Sn3Pb3S2Te4 in #6 by HSE06 -> average distance from S to its 6 nearest neighbors 3.037 Å